Relaxed structures from a DFT study of these cases:
- a 2-atom Ta cluster on α-cristobalite SiO2(101) with 2.4 OSiMe3 and 2.4 OH per nm²
- a single Ta adatom on α-cristobalite SiO2(101) with 2.4 OSiMe3 and 2.4 OH per nm²
- a 3-atom Ta cluster on α-cristobalite SiO2(101) with 2.4 OSiMe3 and 2.4 OH per nm²
- a 4-atom Ta cluster on α-cristobalite SiO2(101) with 2.4 OSiMe3 and 2.4 OH per nm²
- a 5-atom Ta cluster on α-cristobalite SiO2(101) with 2.4 OSiMe3 and 2.4 OH per nm²
- a 6-atom Ta cluster on α-cristobalite SiO2(101) with 2.4 OSiMe3 and 2.4 OH per nm²

They can include metastable forms and reference structures, such as a clean host or a free molecule. Learned potentials proposed many of the starting structures, and made any amorphous part.

A slab (C12H48O64Si36Ta3, net moment 1 μB), relaxed in r2SCAN+rVV10 with the first 40 atoms held:
163
Lattice="12.8567 0 0 -2.0524 12.6918 0 0 0 30.6" pbc="T T F"
H 7.08 2.814 2
H 3.353 5.987 2
H -0.375 9.16 2
H 8.755 12.333 2
H 1.73 0.184 2.474
H 10.859 3.357 2.474
H 7.132 6.53 2.474
H 3.405 9.703 2.474
O 5.86 1.102 3.332
O 2.133 4.275 3.332
O 11.262 7.448 3.332
O 7.535 10.621 3.332
Si 6.589 2.542 3.355
Si 2.862 5.715 3.355
Si -0.866 8.888 3.355
Si 8.264 12.061 3.355
Si 2.254 0.294 3.843
O 9.266 0.518 3.774
Si 11.383 3.467 3.843
O 5.539 3.691 3.774
Si 7.656 6.64 3.843
O 1.812 6.864 3.774
Si 3.929 9.813 3.843
O 10.942 10.037 3.774
O 0 2.816 3.898
O 9.129 5.989 3.898
O 5.402 9.162 3.898
O 1.675 12.335 3.898
Si 5.232 0.017 4.345
O 2.383 1.84 4.29
Si 1.505 3.19 4.345
O 11.512 5.013 4.29
Si 10.634 6.363 4.345
O 7.785 8.186 4.29
Si 6.907 9.536 4.345
O 4.058 11.358 4.29
O 7.806 2.577 4.414
O 4.078 5.75 4.414
O 0.351 8.923 4.414
O 9.48 12.096 4.414
Si 9.108 1.712 4.841
Si 1.651 8.073 4.83
Si 10.774 11.244 4.837
O 10.4 2.681 4.862
Si 5.384 4.892 4.85
O 6.679 5.856 4.863
O 2.956 9.023 4.866
O -0.768 12.181 4.866
O 5.253 0.65 5.838
O 10.7 6.979 5.834
O 6.936 10.176 5.829
O 1.466 3.784 5.866
O 8.949 1.01 6.276
O 5.25 4.296 6.344
O 1.435 7.513 6.32
O 10.537 10.652 6.326
O 5.661 8.387 7.223
O 1.874 11.593 7.231
Si 4.708 0.325 7.321
Si 10.17 6.699 7.33
Si 6.346 9.846 7.29
Si 0.996 3.522 7.407
O 9.415 5.282 7.367
O 0.248 2.109 7.498
Si 9.615 1.167 7.744
O 9.152 7.913 7.682
O 5.294 10.971 7.746
O 3.654 1.435 7.825
Si 5.858 4.429 7.842
O 3.537 6.979 7.82
Si 2.084 7.664 7.783
Si -1.683 10.847 7.784
O 11.08 0.49 7.859
O -0.004 4.684 7.945
O -0.266 10.058 7.855
O 9.738 2.747 8.04
O 7.346 3.838 7.98
Si 1.24 10.513 8.238
O -1.347 12.377 8.19
Si 8.903 4.088 8.345
O 5.894 5.979 8.31
Si 5.039 7.344 8.286
O 2.191 9.217 8.265
O 5.915 0.312 8.391
O 2.298 3.591 8.38
O 11.374 6.777 8.394
O 7.534 9.858 8.383
Si 12.489 1.046 8.612
O 8.568 0.448 8.747
Si 3.55 2.685 8.846
O 4.897 3.575 8.811
O 1.125 6.909 8.804
Si 8.842 9.026 8.783
O 10.053 10.191 8.838
Si 5.211 12.194 8.807
Si -0.18 5.965 8.908
O 5.072 8.097 9.72
O 1.069 11.224 9.726
O 9.114 4.481 9.902
H -0.081 8.786 10.209
H 9.917 4.086 10.289
O 8.767 8.446 10.256
O 5.058 11.648 10.312
O 3.369 2.16 10.369
H 11.53 3.058 10.416
H 1.804 11.235 10.354
O -0.299 5.724 10.501
H 4.839 7.621 10.52
Ta -0.925 12.435 10.496
H 6.163 1.898 10.769
Ta 9.756 11.274 10.774
H 4.295 5.056 10.909
Ta 12.137 1.417 11.044
H 11.267 8.422 11.024
H 7.89 1.808 11.126
H 0.966 3.783 11.059
H 2.542 6.18 11.139
H 2.356 7.93 11.101
O 10.756 0.115 11.2
C -0.512 8.478 11.162
C 6.896 1.543 11.497
Si 0.207 6.834 11.648
C 2.074 7.023 11.643
Si 3.227 2.984 11.816
H 5.45 4.053 11.765
C 4.423 4.422 11.788
H 6.321 9.378 11.763
H 2.256 12.308 11.801
Si 4.762 12.395 11.767
Si 8.645 8.486 11.935
H -0.301 9.267 11.889
C 1.451 3.534 12.006
H 10.182 6.535 12.01
H 3.013 10.694 12.017
H 0.741 0.763 12.061
H 8.503 6.06 12.114
H 6.366 7.638 12.105
C 6.829 8.601 12.337
C 3.077 11.758 12.274
H 6.744 2.091 12.43
H 0.906 2.721 12.512
C 9.227 6.801 12.461
C 9.645 9.955 12.507
H 1.361 4.408 12.652
H 4.299 5.041 12.68
H 2.481 7.086 12.655
H 7.022 12.026 12.681
H 10.571 9.656 13.002
C 6.005 11.928 13.063
H 11.852 5.357 13.246
H 9.052 10.529 13.233
H 3.001 1 13.27
H 4.668 1.611 13.322
C 3.62 1.901 13.269
C -0.381 6.249 13.327
H 2.897 11.833 13.349
H 6.68 8.791 13.402
H 5.862 10.918 13.445
H 9.32 6.716 13.546
H -0.975 7.023 13.817
H 5.898 12.618 13.905
H 0.459 6.015 13.986
H 3.385 2.468 14.176

A slab (C12H48O64Si36Ta3, net moment 1 μB), relaxed in r2SCAN+rVV10 with the first 40 atoms held:
163
Lattice="12.8567 0 0 -2.0524 12.6918 0 0 0 30.6" pbc="T T F"
H 7.08 2.814 2
H 3.353 5.987 2
H -0.375 9.16 2
H 8.755 12.333 2
H 1.73 0.184 2.474
H 10.859 3.357 2.474
H 7.132 6.53 2.474
H 3.405 9.703 2.474
O 5.86 1.102 3.332
O 2.133 4.275 3.332
O 11.262 7.448 3.332
O 7.535 10.621 3.332
Si 6.589 2.542 3.355
Si 2.862 5.715 3.355
Si -0.866 8.888 3.355
Si 8.264 12.061 3.355
Si 2.254 0.294 3.843
O 9.266 0.518 3.774
Si 11.383 3.467 3.843
O 5.539 3.691 3.774
Si 7.656 6.64 3.843
O 1.812 6.864 3.774
Si 3.929 9.813 3.843
O 10.942 10.037 3.774
O 0 2.816 3.898
O 9.129 5.989 3.898
O 5.402 9.162 3.898
O 1.675 12.335 3.898
Si 5.232 0.017 4.345
O 2.383 1.84 4.29
Si 1.505 3.19 4.345
O 11.512 5.013 4.29
Si 10.634 6.363 4.345
O 7.785 8.186 4.29
Si 6.907 9.536 4.345
O 4.058 11.358 4.29
O 7.806 2.577 4.414
O 4.078 5.75 4.414
O 0.351 8.923 4.414
O 9.48 12.096 4.414
Si 9.106 1.717 4.84
Si 5.374 4.894 4.847
Si 1.648 8.07 4.84
Si 10.776 11.239 4.839
O 10.403 2.681 4.864
O 6.681 5.845 4.866
O 2.957 9.018 4.866
O -0.772 12.186 4.868
O 5.307 0.656 5.825
O 10.713 7.048 5.804
O 6.962 10.181 5.834
O 1.487 3.688 5.894
O 8.937 1.074 6.304
O 5.136 4.351 6.349
O 1.44 7.502 6.334
O 10.565 10.604 6.313
Si 4.874 0.301 7.336
O 9.671 5.188 7.26
Si 10.312 6.662 7.313
O 5.921 8.327 7.313
Si 6.559 9.806 7.349
O 2.11 11.544 7.31
Si 1.193 3.415 7.469
O 7.392 3.933 7.592
O 3.671 7.027 7.648
O 11.198 0.742 7.702
Si 9.673 1.229 7.738
O -0.071 10.091 7.694
Si -1.564 10.708 7.738
O 0.653 1.949 7.815
Si 5.882 4.436 7.78
Si 2.179 7.619 7.764
O 3.815 1.396 7.851
O 9.219 7.715 7.863
O 5.463 10.838 7.936
O 0.116 4.526 7.973
O 9.603 2.759 8.223
Si 8.861 4.165 8.213
O 6.167 0.343 8.306
O 2.558 3.658 8.322
O 11.605 6.745 8.271
Si 5.12 7.322 8.292
O 2.278 9.138 8.314
O 7.835 9.874 8.34
Si 1.386 10.489 8.296
O -1.474 12.195 8.348
O 5.936 5.937 8.389
Si 12.489 1.011 8.732
O 8.802 0.336 8.777
Si 3.724 2.665 8.844
O 5.116 3.49 8.834
Si -0.021 5.872 8.85
O 1.335 6.747 8.82
Si 5.377 12.179 8.839
Si 9.051 8.96 8.878
O 10.415 9.871 8.857
O 11.8 2.393 9.706
O 8.829 4.704 9.746
H 12.102 3.311 9.768
O 5.024 7.908 9.805
O 1.321 11.03 9.823
H 8.344 5.514 9.928
H 4.62 8.773 9.925
H 0.836 11.843 10.051
O 3.471 2.125 10.336
O -0.288 5.489 10.396
O 8.795 8.407 10.355
O 5.174 11.791 10.394
H -0.02 8.573 10.504
Ta 10.916 11.821 10.541
H 7.635 2.208 10.712
H 11.135 8.241 10.862
H 5.943 1.815 10.999
Ta 11.394 0.914 11.136
H 6.503 9.988 11.149
H 1.195 3.897 11.289
H 6.757 6.235 11.262
C -0.711 8.195 11.264
C 6.944 1.747 11.426
H 3.922 4.976 11.457
H 2.22 6.877 11.593
H 7.846 12.121 11.626
H 0.411 2.463 11.694
Si -0.211 6.47 11.754
Si 5.38 12.681 11.776
Si 3.159 2.653 11.863
Si 8.104 8.23 11.856
C 1.356 3.092 12.018
H 5.254 3.953 11.984
H 8.286 5.721 12.021
C 7.498 6.476 12.031
C 6.655 9.379 12.039
C 4.198 4.176 12.149
H -0.653 8.88 12.116
H 5.732 8.825 12.221
C 9.253 0.032 12.322
H 6.975 2.352 12.337
Ta 0.672 0.674 12.415
H 9.547 1.096 12.421
C 1.533 6.594 12.396
H 10.491 5.625 12.617
H 3.336 11.72 12.744
H 3.307 0.313 12.786
H 1.905 5.681 12.856
H 6.824 10.049 12.883
H 1.134 3.513 13.005
C 11.521 5.64 12.981
H 6.981 6.388 12.992
H 9.74 9.663 13.012
C 3.622 1.321 13.086
H 11.831 4.601 13.12
H 1.57 7.387 13.149
C 4.361 11.858 13.091
H 4.706 1.283 13.212
H 4.089 4.566 13.164
H 10.192 7.962 13.208
C 9.35 8.65 13.167
H 4.764 10.874 13.328
H 7.36 12.285 13.308
H 11.532 6.129 13.958
H 4.336 12.443 14.013
H 3.191 1.531 14.071
H 8.853 8.63 14.142

A slab (C12H48O64Si36Ta3, net moment 1 μB), relaxed in PBEsol with the first 40 atoms held:
163
Lattice="12.8567 0 0 -2.0524 12.6918 0 0 0 30.6" pbc="T T F"
H 7.08 2.814 2
H 3.353 5.987 2
H -0.375 9.16 2
H 8.755 12.333 2
H 1.73 0.184 2.474
H 10.859 3.357 2.474
H 7.132 6.53 2.474
H 3.405 9.703 2.474
O 5.86 1.102 3.332
O 2.133 4.275 3.332
O 11.262 7.448 3.332
O 7.535 10.621 3.332
Si 6.589 2.542 3.355
Si 2.862 5.715 3.355
Si -0.866 8.888 3.355
Si 8.264 12.061 3.355
Si 2.254 0.294 3.843
O 9.266 0.518 3.774
Si 11.383 3.467 3.843
O 5.539 3.691 3.774
Si 7.656 6.64 3.843
O 1.812 6.864 3.774
Si 3.929 9.813 3.843
O 10.942 10.037 3.774
O 0 2.816 3.898
O 9.129 5.989 3.898
O 5.402 9.162 3.898
O 1.675 12.335 3.898
Si 5.232 0.017 4.345
O 2.383 1.84 4.29
Si 1.505 3.19 4.345
O 11.512 5.013 4.29
Si 10.634 6.363 4.345
O 7.785 8.186 4.29
Si 6.907 9.536 4.345
O 4.058 11.358 4.29
O 7.806 2.577 4.414
O 4.078 5.75 4.414
O 0.351 8.923 4.414
O 9.48 12.096 4.414
Si 9.107 1.722 4.854
O 10.412 2.68 4.879
Si 5.375 4.894 4.86
O 6.689 5.843 4.881
Si 1.65 8.068 4.857
O 2.963 9.017 4.883
Si 10.779 11.243 4.855
O -0.762 12.185 4.885
O 5.298 0.618 5.849
O 10.735 7.008 5.833
O 6.964 10.188 5.839
O 1.531 3.66 5.901
O 8.889 1.144 6.346
O 5.107 4.378 6.374
O 1.42 7.514 6.365
O 10.558 10.671 6.365
O 9.652 5.161 7.325
Si 10.302 6.637 7.345
O 5.836 8.324 7.261
Si 6.499 9.797 7.338
Si 4.842 0.321 7.375
O 2.037 11.581 7.421
Si 1.186 3.428 7.474
O 7.352 3.964 7.621
O 11.157 0.877 7.694
O 3.612 7.009 7.737
Si 9.603 1.275 7.801
O 3.811 1.475 7.827
Si 5.843 4.483 7.818
O 0.1 4.593 7.826
Si 2.127 7.636 7.821
O 9.206 7.733 7.83
O -0.126 10.108 7.785
Si -1.6 10.775 7.817
O 0.614 1.981 7.875
O 5.388 10.829 7.909
Si 8.791 4.202 8.317
Si 5.078 7.36 8.326
O 6.131 0.353 8.366
O 9.481 2.762 8.431
O 2.515 3.691 8.386
O 5.923 5.987 8.433
O 11.543 6.728 8.384
O 2.251 9.16 8.368
O 7.754 9.843 8.37
Si 1.334 10.503 8.406
O -1.501 12.246 8.502
O 8.776 0.284 8.791
Si 12.395 1.101 8.795
Si 3.702 2.697 8.888
O 5.079 3.559 8.898
Si -0.043 5.828 8.85
O 1.259 6.788 8.895
Si 9.007 8.953 8.869
O 10.333 9.932 8.919
Si 5.337 12.148 8.859
O 11.821 2.487 9.834
O 8.706 4.828 9.824
O 5.032 8.014 9.819
H 12.14 3.418 9.947
H 8.347 5.73 9.894
H 4.615 8.89 9.895
O 1.26 10.981 9.958
H 0.605 11.662 10.239
O -0.254 5.199 10.337
O 8.771 8.327 10.34
O 3.496 2.09 10.362
O 5.154 11.693 10.409
Ta 10.634 11.86 10.577
H 7.502 2.135 10.805
H 5.799 1.686 11.049
H 11.081 7.737 11.038
H -0.062 8.234 11.065
Ta 11.355 1.068 11.278
H 0.937 3.3 11.311
C 6.802 1.632 11.494
H 6.546 10.117 11.526
H 7.767 12.31 11.482
C -0.84 7.674 11.612
H 3.962 4.802 11.848
H 10.803 9.882 11.812
Si 5.319 12.587 11.812
Si 3.155 2.455 11.946
Si -0.281 5.917 11.865
Si 8.574 8.744 11.943
H 2.097 6.581 11.95
H 6.141 8.47 12.046
H 9.348 11.113 11.981
C 1.337 2.639 12.095
C 6.835 9.309 12.215
C 9.182 0.048 12.334
H 5.28 3.701 12.302
C 9.825 10.107 12.297
H 6.807 2.206 12.435
H 10.42 4.814 12.358
H 9.38 1.127 12.539
C 4.211 3.916 12.451
H 3.079 0.029 12.606
Ta 0.574 0.703 12.585
C 1.412 6.042 12.625
H -0.978 8.172 12.585
H 8.197 6.424 12.695
H 11.793 3.796 12.849
C 11.413 4.836 12.835
H 3.352 11.429 12.768
H 1.856 5.069 12.869
H 4.649 0.731 13.025
C 3.573 0.952 12.992
H 9.886 6.89 13.016
C 8.851 7.252 13.014
H 1.074 3.085 13.087
C 4.371 11.655 13.116
H 11.71 0.909 13.265
H 6.714 9.66 13.253
H 4.869 10.698 13.33
H 7.371 12.191 13.255
H 10.048 10.209 13.373
H 4.052 4.176 13.51
H 1.332 6.63 13.555
H 11.293 5.163 13.88
H 3.241 1.108 14.034
H 8.574 7.505 14.051
H 4.301 12.222 14.058

A slab (C12H48O64Si36Ta3, net moment 1 μB), relaxed in rev-vdW-DF2 with the first 40 atoms held:
163
Lattice="12.8567 0 0 -2.0524 12.6918 0 0 0 30.6" pbc="T T F"
H 7.08 2.814 2
H 3.353 5.987 2
H -0.375 9.16 2
H 8.755 12.333 2
H 1.73 0.184 2.474
H 10.859 3.357 2.474
H 7.132 6.53 2.474
H 3.405 9.703 2.474
O 5.86 1.102 3.332
O 2.133 4.275 3.332
O 11.262 7.448 3.332
O 7.535 10.621 3.332
Si 6.589 2.542 3.355
Si 2.862 5.715 3.355
Si -0.866 8.888 3.355
Si 8.264 12.061 3.355
Si 2.254 0.294 3.843
O 9.266 0.518 3.774
Si 11.383 3.467 3.843
O 5.539 3.691 3.774
Si 7.656 6.64 3.843
O 1.812 6.864 3.774
Si 3.929 9.813 3.843
O 10.942 10.037 3.774
O 0 2.816 3.898
O 9.129 5.989 3.898
O 5.402 9.162 3.898
O 1.675 12.335 3.898
Si 5.232 0.017 4.345
O 2.383 1.84 4.29
Si 1.505 3.19 4.345
O 11.512 5.013 4.29
Si 10.634 6.363 4.345
O 7.785 8.186 4.29
Si 6.907 9.536 4.345
O 4.058 11.358 4.29
O 7.806 2.577 4.414
O 4.078 5.75 4.414
O 0.351 8.923 4.414
O 9.48 12.096 4.414
Si 9.108 1.72 4.862
O 10.415 2.68 4.886
Si 5.376 4.893 4.859
O 6.689 5.848 4.888
Si 1.646 8.066 4.859
O 2.965 9.014 4.893
Si 10.778 11.237 4.863
O -0.763 12.187 4.896
O 5.303 0.657 5.841
O 10.723 6.998 5.84
O 6.931 10.198 5.84
O 1.52 3.645 5.921
O 8.921 1.134 6.359
O 5.13 4.342 6.364
O 1.389 7.501 6.359
O 10.548 10.616 6.352
O 5.983 8.209 7.257
Si 6.561 9.721 7.345
O 2.175 11.465 7.313
Si 4.917 0.24 7.363
O 9.904 4.982 7.352
Si 10.389 6.529 7.352
Si 1.272 3.343 7.511
O 7.473 4.049 7.511
O 3.673 7.007 7.55
O 11.222 0.893 7.715
O -0.07 10.117 7.717
Si 9.647 1.206 7.817
Si 5.927 4.417 7.779
Si 2.183 7.598 7.773
Si -1.598 10.653 7.807
O 0.755 1.859 7.901
O 9.184 7.474 7.911
O 3.833 1.283 7.961
O 0.189 4.471 7.998
O 5.425 10.658 8.038
O 6.246 0.275 8.304
Si 8.881 4.145 8.313
O 11.681 6.717 8.319
Si 5.101 7.285 8.268
O 7.887 9.778 8.283
Si 1.396 10.477 8.346
O 2.655 3.605 8.359
O 2.282 9.106 8.375
O 9.407 2.643 8.541
O 5.88 5.886 8.483
O -1.631 12.103 8.542
O 8.895 0.104 8.748
Si 12.478 1.027 8.822
O 5.259 3.362 8.802
O 10.443 9.646 8.844
Si 3.822 2.602 8.905
Si 0.052 5.813 8.89
O 1.41 6.697 8.873
Si 9.039 8.792 8.85
Si 5.408 12.056 8.883
O 4.924 7.954 9.749
O 11.954 2.529 9.805
O 8.749 4.829 9.798
H 8.45 5.755 9.828
H 4.465 8.811 9.782
H -0.462 3.395 9.938
O 1.329 11.053 9.866
H 0.628 11.7 10.139
O 8.673 8.252 10.332
O -0.197 5.393 10.443
O 3.652 2.172 10.456
O 5.2 11.75 10.467
H 7.804 2.175 10.646
Ta 10.55 11.685 10.661
H -0.196 8.527 10.781
H 6.063 1.908 10.869
H 11.009 7.907 11.036
H 4.241 5.23 11.12
Ta 11.422 1.113 11.238
C 7.043 1.8 11.35
H 1.52 4.245 11.4
H 2.27 6.958 11.544
C -0.849 7.976 11.48
H 6.204 9.864 11.468
H 7.812 12.394 11.538
H 5.635 4.293 11.695
Si 7.423 0.038 11.815
H 0.985 2.63 11.776
Si 3.524 2.971 11.913
C 4.578 4.522 11.894
Si -0.111 6.31 11.861
Si 8.303 8.591 11.928
H 5.855 8.212 12.019
H 9.013 10.969 11.961
C 1.73 3.415 12.087
H 7.077 2.452 12.237
C 6.524 9.073 12.159
H 10.481 9.867 12.158
Ta 0.755 0.472 12.309
C 9.23 0.065 12.411
C 1.64 6.706 12.413
H -0.893 8.568 12.407
C 9.414 10.02 12.422
H 8.179 6.172 12.47
H 9.487 1.093 12.744
H 10.783 5.067 12.702
H 3.242 11.888 12.742
H 4.517 5.042 12.865
C 8.635 7.06 12.937
H 2.142 5.922 12.989
H 1.588 7.611 13.041
H 1.476 3.728 13.108
C 11.78 5.299 13.104
H 9.704 6.866 13.068
C 4.278 11.947 13.107
H 3.592 0.838 13.222
H 6.404 9.441 13.192
C 4.025 1.847 13.324
H -0.574 4.343 13.304
H 4.619 10.921 13.305
H 7.388 12.086 13.256
H 5.112 1.735 13.414
H 9.428 10.223 13.504
H 8.186 7.176 13.936
H 11.653 5.822 14.064
H 4.284 12.499 14.058
H 3.652 2.276 14.269

A slab (C12H48O64Si36Ta3, net moment 1 μB), relaxed in PBEsol with the first 40 atoms held:
163
Lattice="12.8567 0 0 -2.0524 12.6918 0 0 0 30.6" pbc="T T F"
H 7.08 2.814 2
H 3.353 5.987 2
H -0.375 9.16 2
H 8.755 12.333 2
H 1.73 0.184 2.474
H 10.859 3.357 2.474
H 7.132 6.53 2.474
H 3.405 9.703 2.474
O 5.86 1.102 3.332
O 2.133 4.275 3.332
O 11.262 7.448 3.332
O 7.535 10.621 3.332
Si 6.589 2.542 3.355
Si 2.862 5.715 3.355
Si -0.866 8.888 3.355
Si 8.264 12.061 3.355
Si 2.254 0.294 3.843
O 9.266 0.518 3.774
Si 11.383 3.467 3.843
O 5.539 3.691 3.774
Si 7.656 6.64 3.843
O 1.812 6.864 3.774
Si 3.929 9.813 3.843
O 10.942 10.037 3.774
O 0 2.816 3.898
O 9.129 5.989 3.898
O 5.402 9.162 3.898
O 1.675 12.335 3.898
Si 5.232 0.017 4.345
O 2.383 1.84 4.29
Si 1.505 3.19 4.345
O 11.512 5.013 4.29
Si 10.634 6.363 4.345
O 7.785 8.186 4.29
Si 6.907 9.536 4.345
O 4.058 11.358 4.29
O 7.806 2.577 4.414
O 4.078 5.75 4.414
O 0.351 8.923 4.414
O 9.48 12.096 4.414
Si 1.65 8.067 4.849
Si 10.778 11.236 4.846
Si 9.112 1.719 4.854
O 10.41 2.687 4.879
Si 5.376 4.893 4.861
O 6.688 5.846 4.882
O 2.962 9.019 4.883
O -0.768 12.187 4.884
O 5.29 0.643 5.845
O 10.71 7.036 5.822
O 1.505 3.711 5.889
O 6.935 10.169 5.857
O 8.97 1.103 6.34
O 1.434 7.474 6.341
O 10.565 10.562 6.311
O 5.135 4.357 6.373
O 9.678 5.202 7.336
O 2.098 11.515 7.327
Si 4.859 0.278 7.367
Si 10.343 6.672 7.353
O 5.968 8.298 7.38
Si 6.578 9.797 7.398
Si 1.217 3.442 7.467
O 7.398 3.917 7.606
O 3.7 6.972 7.6
O -0.039 9.971 7.649
Si -1.49 10.696 7.703
O 11.222 0.752 7.802
Si 9.694 1.252 7.791
O 0.663 1.979 7.814
Si 5.881 4.42 7.815
Si 2.211 7.585 7.758
O 3.805 1.376 7.911
O 9.277 7.752 7.922
O 0.114 4.541 7.958
O 5.478 10.8 8.051
O 6.158 0.308 8.342
O 9.632 2.781 8.317
O 2.583 3.683 8.321
Si 8.848 4.176 8.278
O 11.648 6.771 8.306
Si 5.114 7.296 8.326
O 2.361 9.109 8.299
Si 1.394 10.425 8.301
O -1.343 12.191 8.264
O 7.885 9.901 8.359
O 5.947 5.915 8.465
O 8.805 0.341 8.798
Si 12.524 1.095 8.804
Si 3.711 2.662 8.895
O 5.126 3.462 8.874
Si 0.01 5.868 8.879
O 1.38 6.733 8.856
Si 9.101 9.001 8.933
O 10.462 9.95 8.913
Si 5.384 12.18 8.91
H 12.01 3.36 9.688
O 11.878 2.4 9.827
O 8.758 4.711 9.816
O 4.907 7.899 9.83
O 1.287 10.928 9.835
H 4.381 8.719 9.861
H 8.217 5.503 9.977
H 0.478 11.445 10.146
Ta 10.809 11.824 10.348
O 3.415 2.206 10.405
O -0.276 5.413 10.408
O 8.882 8.491 10.434
H 7.571 2.422 10.531
O 5.216 11.913 10.509
H 0.542 8.455 10.894
H 5.936 1.968 11.046
H 10.058 0.108 11.09
H -1.21 8.274 11.17
H 0.817 2.768 11.298
C 6.992 1.968 11.352
H 2.506 6.249 11.542
Ta 11.944 1.096 11.587
C -0.215 8.047 11.583
H 5.954 8.97 11.649
H 4.438 0.031 11.735
H 6.991 6.29 11.701
Si 7.646 0.277 11.751
H 6.963 10.43 11.82
Si 2.932 1.89 11.948
Si 0.046 6.22 11.851
C 9.52 0.475 12.024
Si 8.322 8.369 12.004
H 0.925 11.885 12.015
H 8.698 5.886 12.077
H 9.651 1.563 12.218
C 1.107 2.139 12.164
H 7.099 2.638 12.222
C 6.799 9.409 12.198
C 3.524 0.121 12.349
C 1.816 5.901 12.328
C 7.873 6.581 12.298
H 1.984 4.825 12.486
H -0.116 8.599 12.533
Ta -1.052 12.594 12.552
H 3.957 3.991 12.803
H 10.688 5.704 12.875
H 9.999 9.956 12.864
H 7.793 12.584 12.898
H 0.914 2.712 13.096
C 3.924 2.942 13.135
H 11.855 4.381 13.124
C 11.741 5.479 13.106
H 4.959 2.578 13.22
H 10.504 8.272 13.23
C 9.641 8.952 13.18
H 3.848 11.965 13.217
H 12.189 0.288 13.336
H 2.07 6.426 13.263
H 6.53 9.469 13.265
C 4.901 12.262 13.328
H 3.814 0.006 13.408
H 7.6 6.441 13.358
H 5.473 11.374 13.639
H 7.018 0.319 14.135
H 3.468 2.918 14.139
H -0.9 5.856 14.119
H 9.214 9.042 14.193

A slab (C12H48O64Si36Ta3, net moment 1 μB), relaxed in rev-vdW-DF2 with the first 40 atoms held:
163
Lattice="12.8567 0 0 -2.0524 12.6918 0 0 0 30.6" pbc="T T F"
H 7.08 2.814 2
H 3.353 5.987 2
H -0.375 9.16 2
H 8.755 12.333 2
H 1.73 0.184 2.474
H 10.859 3.357 2.474
H 7.132 6.53 2.474
H 3.405 9.703 2.474
O 5.86 1.102 3.332
O 2.133 4.275 3.332
O 11.262 7.448 3.332
O 7.535 10.621 3.332
Si 6.589 2.542 3.355
Si 2.862 5.715 3.355
Si -0.866 8.888 3.355
Si 8.264 12.061 3.355
Si 2.254 0.294 3.843
O 9.266 0.518 3.774
Si 11.383 3.467 3.843
O 5.539 3.691 3.774
Si 7.656 6.64 3.843
O 1.812 6.864 3.774
Si 3.929 9.813 3.843
O 10.942 10.037 3.774
O 0 2.816 3.898
O 9.129 5.989 3.898
O 5.402 9.162 3.898
O 1.675 12.335 3.898
Si 5.232 0.017 4.345
O 2.383 1.84 4.29
Si 1.505 3.19 4.345
O 11.512 5.013 4.29
Si 10.634 6.363 4.345
O 7.785 8.186 4.29
Si 6.907 9.536 4.345
O 4.058 11.358 4.29
O 7.806 2.577 4.414
O 4.078 5.75 4.414
O 0.351 8.923 4.414
O 9.48 12.096 4.414
Si 9.107 1.71 4.855
O 10.409 2.68 4.887
Si 5.376 4.89 4.866
O 6.688 5.848 4.892
Si 1.649 8.068 4.856
O 2.965 9.019 4.892
Si 10.777 11.236 4.859
O -0.764 12.188 4.894
O 5.301 0.658 5.84
O 10.713 7.061 5.813
O 6.963 10.185 5.846
O 1.478 3.704 5.903
O 8.935 1.015 6.308
O 10.562 10.604 6.347
O 5.147 4.326 6.373
O 1.426 7.49 6.355
O 9.451 5.332 7.274
Si 10.218 6.752 7.323
Si 4.818 0.369 7.362
O 5.801 8.442 7.392
Si 6.504 9.905 7.376
O 2.043 11.605 7.374
Si 1.12 3.464 7.481
Si 9.686 1.263 7.735
O 7.351 3.815 7.749
O 3.634 6.97 7.724
O 11.175 0.649 7.783
O 3.755 1.507 7.809
O 0.569 1.994 7.83
Si 5.865 4.444 7.829
Si 2.15 7.622 7.802
O 9.164 7.886 7.809
O -0.089 10.058 7.773
Si -1.57 10.736 7.786
O 0.021 4.594 7.933
O 5.441 11.025 7.884
O 9.767 2.857 7.997
Si 8.864 4.159 8.226
O 6.002 5.987 8.347
O 11.478 6.782 8.347
Si 5.094 7.333 8.342
O 2.311 9.16 8.325
O 6.077 0.455 8.392
O 2.452 3.726 8.398
O 7.752 9.989 8.422
Si 1.378 10.499 8.361
O -1.419 12.235 8.38
Si 12.481 1.01 8.793
O 8.725 0.556 8.855
Si 3.643 2.723 8.882
O 5.014 3.602 8.92
Si -0.112 5.908 8.876
O 1.24 6.811 8.868
Si 8.986 9.056 8.92
O 10.367 9.964 8.941
Si 5.337 12.313 8.876
O 11.707 2.367 9.779
H 11.924 3.319 9.848
O 8.969 4.543 9.814
O 4.995 7.831 9.899
O 1.332 11 9.916
H 8.406 5.261 10.147
H 4.542 8.677 10.058
H 0.832 11.817 10.155
O 3.409 2.109 10.363
O -0.348 5.478 10.429
O 8.736 8.436 10.383
O 5.176 11.844 10.425
H -0.061 8.593 10.58
Ta -1.909 11.849 10.607
H 7.735 2.28 10.904
H 11.076 8.245 10.901
H 6.01 1.898 11.072
Ta 11.329 0.874 11.21
H 6.83 6.145 11.216
H 1.129 3.904 11.345
C -0.771 8.199 11.325
H 6.377 9.964 11.266
H 3.862 5.021 11.423
C 6.991 1.795 11.557
H 2.188 6.86 11.612
H 0.373 2.456 11.759
Si -0.258 6.466 11.803
H 7.845 12.03 11.768
Si 7.421 0.001 11.854
Si 3.125 2.675 11.9
Si 8.045 8.211 11.892
H 5.215 4.012 11.973
C 7.522 6.417 12.031
C 1.31 3.098 12.079
C 4.149 4.231 12.134
H 8.364 5.711 12.068
C 6.54 9.294 12.12
H 5.635 8.683 12.247
H -0.73 8.871 12.198
C 1.499 6.615 12.435
Ta 0.581 0.659 12.529
H 6.974 2.355 12.506
C 7.177 12.63 12.461
H 9.589 0.98 12.648
H 10.455 5.57 12.687
H 3.254 11.737 12.708
H 3.381 0.37 12.909
H 1.872 5.72 12.945
C 11.491 5.62 13.05
H 6.957 6.284 12.97
H 6.669 9.908 13.022
H 1.098 3.517 13.076
H 9.65 9.686 13.079
C 4.274 11.844 13.105
C 3.654 1.406 13.174
H 4.035 4.638 13.151
H 11.83 4.584 13.212
H 1.534 7.452 13.152
C 9.274 8.659 13.227
H 4.744 1.433 13.316
H 10.134 7.982 13.282
H 4.651 10.838 13.329
H 7.276 12.121 13.431
H 11.493 6.134 14.022
H 4.22 12.406 14.05
H 3.192 1.641 14.148
H 8.756 8.626 14.2
